A neutral Y interstitial (Y$_\text{i}$) in NiY$_{6}$Sb$_{2}$ in P-62m (simulation box of 27 atoms) was studied in HISS, where its density of states within about 0.4 eV of the Fermi level equals 0.504 states/eV per atom, its spin polarisation near the Fermi level equals 7.08 % and its largest spin moment on one atom equals 0.365 μB.
A Ta-for-W substitution (Ta$_\text{W}$) (site 2 of 3) in CrMoW$_{3}$N$_{5}$ in P3m1 (1 of 12 replaced) was studied in GGA-PBEsol, where its density of states within about 0.4 eV of the Fermi level equals 0.605 states/eV per atom.
A neutral Al interstitial (Al$_\text{i}$) in Al$_{2}$Ni$_{2}$Y in I4/mmm (simulation box of 30 atoms) was studied in MS-PBEl, where its density of states within about 0.4 eV of the Fermi level equals 0.637 states/eV per atom.
Within GGA-PBEsol, a Cu-for-Au substitution (Cu$_\text{Au}$) in In$_{4}$Au$_{3}$ in I-43d (1 of 12 replaced) (remark: doubtful) is found to have a density of states within about 0.4 eV of the Fermi level of 0.294 states/eV per atom.
Neutral Al on the Ni site (Al$_\text{Ni}$) in Al$_{4}$CuNi$_{2}$Co in R-3m (simulation box of 32 atoms) was studied in LDA, where its density of states within about 0.4 eV of the Fermi level equals 0.379 states/eV per atom.
Within GGA-PBEsol, a neutral Nb-site vacancy (V$_\text{Nb}$) in NbZrHf$_{2}$N$_{4}$ in Pmm2 (simulation box of 32 atoms) is found to have a density of states within about 0.4 eV of the Fermi level of 0.302 states/eV per atom.
A Ga-for-W substitution (Ga$_\text{W}$) (site 2 of 3) in W$_{3}$TaSe$_{6}$Te$_{2}$ in Pmm2 (1 of 6 replaced) was studied in LDA, where its density of states within about 0.4 eV of the Fermi level equals 0.541 states/eV per atom.
Zr$_{3}$Hf$_{9}$N$_{5}$F in Cm (pair in the middle configuration) was studied in GGA-PBEsol, where its density of states within about 0.4 eV of the Fermi level equals 0.614 states/eV per atom.
A Mg-for-Cu substitution (Mg$_\text{Cu}$) (site 2 of 3) in Cu$_{4}$Ni$_{3}$Co in P4mm (1 of 16 replaced) was studied in r2SCAN+rVV10, where its density of states within about 0.4 eV of the Fermi level equals 0.641 states/eV per atom, its spin polarisation near the Fermi level equals -52.10 %, its net spin moment of the cell equals 14.39 μB and its largest spin moment on one atom equals 1.995 μB.
A Cr-for-Nb substitution (Cr$_\text{Nb}$) in AlNb$_{2}$C MAX phase in P6$_{3}$/mmc (1 of 16 replaced) was studied in N12, where its density of states within about 0.4 eV of the Fermi level equals 0.414 states/eV per atom.
Within optB88-vdW, Ti2Pt9In in P4/mmm is found to have a density of states within about 0.4 eV of the Fermi level of 0.431 states/eV per atom.
Cu$_{3}$SbTe$_{3}$S in Cm was studied in r²SCAN, where its density of states within about 0.4 eV of the Fermi level equals 0.372 states/eV per atom and its energy of mixing from Cu3SbS4 and Cu3SbTe4 in the I-42m structure equals 19.33 meV/atom.
Within GGA-PBEsol, a Cl-for-O substitution (Cl$_\text{O}$) (site 1 of 2) in Ni$_{4}$CaO$_{8}$ in R-3m (1 of 16 replaced) (remark: doubtful: the moment doesn't fit the electron count, so bands are partly filled on this k-mesh) is found to have a density of states within about 0.4 eV of the Fermi level of 0.502 states/eV per atom, a spin polarisation near the Fermi level of 46.69 %, a net spin moment of the cell of 4.874 μB and a largest spin moment on one atom of 1.245 μB.
Within BEEF-vdW, neutral N on the Ga site (N$_\text{Ga}$) in GaSc$_{3}$N in Pm-3m (simulation box of 35 atoms) is found to have a density of states within about 0.4 eV of the Fermi level of 0.577 states/eV per atom.
A Ge-for-Sn substitution (Ge$_\text{Sn}$) in SnLa$_{4}$Sb$_{2}$ in I-42d (1 of 4 replaced) was studied in r2SCAN+SOC, where its density of states within about 0.4 eV of the Fermi level equals 0.861 states/eV per atom.
Within HSE, a Sn-for-Ga substitution (Sn$_\text{Ga}$) (10-fold site) in Ga$_{4}$Ir$_{2}$Sc in R-3m (1 of 16 replaced) is found to have a density of states within about 0.4 eV of the Fermi level of 0.345 states/eV per atom.
A neutral Rh vacancy in VRh3 in P63/mmc (24-atom cell) was studied in GGA-PBEsol, where its density of states within about 0.4 eV of the Fermi level equals 0.839 states/eV per atom.
A Sb-for-Sn substitution (Sb$_\text{Sn}$) in SnPt$_{3}$La$_{2}$ in P6$_{3}$/mmc (1 of 6 replaced) was studied in MS0, where its density of states within about 0.4 eV of the Fermi level equals 0.684 states/eV per atom.
A Ni-for-Fe substitution (Ni$_\text{Fe}$) (next to 4 Al and 8 Fe) in AlGaFe$_{6}$ in P4/mmm (16.7% Ni substitution) was studied in r2SCAN-L, where its density of states within about 0.4 eV of the Fermi level equals 0.600 states/eV per atom, its spin polarisation near the Fermi level equals -51.00 %, its net spin moment of the cell equals 12.15 μB and its largest spin moment on one atom equals 2.482 μB.
Mo$_{3}$NbSSe$_{7}$ in P3m1 was studied in rVV10, where its density of states within about 0.4 eV of the Fermi level equals 0.233 states/eV per atom.
Within rSCAN, Sc4SeS3 in Pm-3m is found to have a density of states within about 0.4 eV of the Fermi level of 0.571 states/eV per atom.
Al substituting for Si in beta-ZrSi in Cmcm (1 in 12) was studied in LDA, where its density of states within about 0.4 eV of the Fermi level equals 0.329 states/eV per atom.
A Cd-for-Mg substitution (Cd$_\text{Mg}$) in AgAuMg$_{2}$ in P4/mmm (1 of 16 replaced) was studied in HSE, where its density of states within about 0.4 eV of the Fermi level equals 0.250 states/eV per atom.
Within r²SCAN, a neutral Ni-site vacancy (V$_\text{Ni}$) (next to 2 Fe, 2 Mn and 8 Ni) in Ni$_{7}$Pt$_{2}$FeMn$_{2}$ in Cmmm (simulation box of 24 atoms) is found to have a density of states within about 0.4 eV of the Fermi level of 0.602 states/eV per atom, a spin polarisation near the Fermi level of -39.35 %, a net spin moment of the cell of 31.57 μB and a largest spin moment on one atom of 3.865 μB.